Computed values

Calculations on Fe2MnB4 in No. 71 with HSE (remark: doubtful: it includes the strain energy of another functional's geometry) yield a heat of formation of -0.03 eV/atom. With OFR2, we obtain for Pt8Sc2As in No. 123 a V/N of 15.9 Å³ per atom. With PBEsol+DMFT, we obtain for RhNiCsCl6 in No. 162 a max. long-lived d moment (PM state) of 1.822 μ_B and a largest instantaneous d-shell moment m_inst of 1.867 μ_B. Calculations on MoNb2TaS8 in No. 25 (+0.5% uniaxial strain along [100]) with GFN1-xTB (tight binding) (remark: doubtful: the cells may differ in a second way, such as a distortion that only some of them made, so their differences needn't come from the stated change) yield a V/N of 16.6 Å³ per atom. With r²SCAN, we obtain for YbLaSe2S in No. 36 an electron band mass of 0.55 m_e. With TM, we obtain for Zn2Au2F7 in No. 12 (remark: doubtful: the average over energy may be far from the value at the Fermi level itself, and can even change the other way) a DOS within ~0.4 eV of EF of 0.256 states/eV per atom. With r²SCAN+rVV10, we obtain for Sn2V2S7Se in No. 156 a net spin moment of 0.17 μB/atom. Calculations on Al5Ni2Ru3 in No. 10 with GGA-PBEsol yield a heat of formation of -0.71 eV/atom. Calculations on MoTiSe2Te2 in No. 156 (+2.4% biaxial strain in the (0001) plane) with r²SCAN (remark: doubtful: the average over energy may be far from the value at the Fermi level itself, and can even change the other way) yield a DOS within ~0.2 eV of EF of 0.320 states/eV per atom. With GGA-PBEsol, we obtain for La2FeAlO6 in P4/mmm (remark: doubtful) a frequency of the lowest Γ-point optical mode (negative values denote imaginary frequencies) of -43.25 1/cm. Calculations on Sn2BiScPb2O9 in No. 65 (on the lattice of Ba2ScBiSn2O9) with r²SCAN yield a median energy of optical transitions of 5.833 eV. With r²SCAN, we obtain for NbRbCl6 in No. 12 a V/N of 29.1 Å³ per atom. With PBEsol+SOC, we obtain for PtFe2 in No. 164 (at 20 GPa) a net spin moment of 1.93 μB/atom. Calculations on Zn2AuLaSi in No. 44 with PET-MAD-S 1.6 (machine-learned potential) (remark: without LO-TO splitting) yield a highest optical phonon frequency at Γ of 294 1/cm. Calculations on Cu2Ir4TiZr in No. 123 (at 2 GPa) with r²SCAN yield a ΔV/V of -0.793 %. With rev-vdW-DF2, we obtain for PNO2Cl6 in No. 12 a heat of formation of -0.43 eV/atom. With PET-MAD-S 1.6+D3(BJ) (machine-learned potential), we obtain for Hf4TiS5Se5 in P3m1 a V/N of 23.1 Å³ per atom. With HSE, we obtain for Al5In2P6As in No. 160 a calculated minimum direct band gap of 2.783 eV. With PBEsol+D3, we obtain for Hg5MgS2Te4 in No. 156 (-1.2% biaxial strain in the (0001) plane) a ΔE vs. the undeformed cell of 2.388 meV per atom and a ⟨σ∥⟩ (tension positive) of -1.105 GPa. Calculations on SiH3F2NOS in No. 2 (at 0.5 GPa) with r²SCAN+D3(BJ) (remark: doubtful) yield a harmonic average of the effective mass of holes over crystal directions of 3.383 m_e. With r²SCAN, we obtain for Al2PtRh2IrMn2 in No. 115 (P-4m2 order with 33% unlike pairs) a DOS within ~0.4 eV of EF of 0.224 states/eV per atom, a spin polarisation near the Fermi level of 51.77 %, a largest atomic spin magnetic moment of 3.919 μ_B and a total energy with respect to the P-4m2 configuration with 100% unlike-atom pairs of 16.46 meV per atom. Calculations on ordered Sn0.375Ge0.625Se in No. 8 with PET-MAD-S 1.6 (machine-learned potential) (remark: doubtful: it relaxed to a cell whose proportions differ from the given one's by over 8%) yield an incompressibility of 31 GPa. Calculations on Al4AuNi7 in No. 6 with HSE yield a heat of formation of -0.49 eV/atom. Calculations on Al2CdMn in No. 139 with MS-B86bl yield a net spin moment of 0.00 μB/atom.